Simulation summary

According to DFT-PBEsol, a (100)-oriented surface of CaCoNiAs<sub>2</sub> (I-4m2) (6.0 Å thick layer) has an E<sub>surf</sub> of 1.20 J/m².